First-principles data

1. cubic Ba2GaTaO6 (space group Fm-3m): PBEsol V/N 13.0 Å³ per atom
2. monoclinic Cs3KAu2AsP (space group Pm), (001) biaxial strain, ε = -2%: r²SCAN longest Au–neighbour distance in the first coordination sphere 2.510 Å, strain along the (001) plane normal 2.627 %
3. VWMoSi6 (space group Fmm2): HSE06 calculated electronic band gap 0.00 eV
4. triclinic CdGaAlSTe3 (space group P1): TM (remark: doubtful) effective mass of electrons 0.37 mₑ
5. tetragonal MoAuAl (space group I4mm): PET-OMAD-S (machine-learned potential) V/N 15.4 Å³ per atom
6. KLiBe2Bi2 (space group P-3m1): mBEEF reciprocal of the direction-averaged inverse hole effective mass 0.165 mₑ
7. ZrNb2Mn (space group Immm): r²SCAN ρ 8.042 g cm⁻³, mean NN distance 2.723 Å, unit-cell parameter a 3.215 Å, lattice constant b 4.505 Å, c-axis lattice parameter 9.464 Å, ⟨d⟩ from the Zr site to its 14 NNs 3.008 Å
8. monoclinic NaLiZnSnSe4 (space group Pc), at the lattice parameters of NaLiZnGeSe4: DD-r2SCANH calculated electronic band gap 3.13 eV
9. cubic LuNi4In (space group F-43m): SevenNet-0 (machine-learned potential) formation enthalpy -0.43 eV atom⁻¹
10. monoclinic ScSO (space group Cm): MS0 (remark: doubtful: the cell and its end members may not have kept one structure) ΔE_mix vs. C2/m ScO2 and C2/m ScS2 104.3 meV atom⁻¹
11. monoclinic Cd2La2CuAgP4 (space group Cm), at the lattice parameters of Mg2La2CuAgP4: MACE-MPA-0 (machine-learned potential) (remark: without LO-TO splitting) highest-frequency Γ mode without LO–TO splitting 309 cm-1
12. trigonal B4P3Sb (space group P3m1): r²SCAN V/N 13.2 Å³ per atom
13. ScAl3N4 (space group Pm), +3% biaxial strain in the (100) plane, other dimensions held: HSE06 calculated smallest direct gap 4.405 eV
14. orthorhombic Ag3AsS4 (space group Pmn21): PBEsol (remark: without LO-TO splitting) highest-frequency Γ mode without LO–TO splitting 372 cm-1
15. zinc-blende MgSe, (001) biaxial strain, ε = +1.2%: LDA V/N 25.5 Å³ per atom
16. cubic Cs3TeO4F (space group P-43m): SevenNet-l3i5+D3(BJ) (machine-learned potential) longitudinal wave speed c_L in a polycrystal 2.930 km s⁻¹, polycrystalline shear wave velocity 1.474 km s⁻¹, elastic Debye temperature θ_D 165.0 K
17. tetragonal Cr2Zn (space group I4/mmm): HSE06 (remark: not the ground state; doubtful) calculated electronic band gap 0.00 eV
18. cubic LiGaC (space group F-43m): MS2 V/N 10.3 Å³ per atom
19. V3Nb3Pt2 (space group R32), on the lattice of Ta3Nb3Pt2: HSE06 magnetic moment per atom 0.49 Bohr magnetons per atom
20. Al2BPAs2 (space group P3m1): PBEsol lowest zone-center optical phonon frequency (negative if imaginary) 60.91 cm-1
21. tetragonal TaPd (space group P4/nmm), ε_[100] = -0.8%, uniaxial: PBEsol (remark: without LO-TO splitting) highest-frequency Γ mode without LO–TO splitting 197 cm-1
22. CuPt-type InAlP2, ε_[0001] = +2%, uniaxial: PBEsol on HSE06 bands with spin–orbit coupling (remark: doubtful) μ_h along the stress axis at 300 K 52.99 cm²/Vs
23. rhombohedral Cu3NbSe3Te (space group R3m): r2SCAN+D3(BJ)-ATM lowest zone-center optical phonon frequency (negative if imaginary) 72.13 cm-1, direction-averaged optical dielectric constant 7.693, direction-averaged n(0) 2.774
24. NbNi5 (space group Cmmm): PBEsol formation enthalpy -0.21 eV atom⁻¹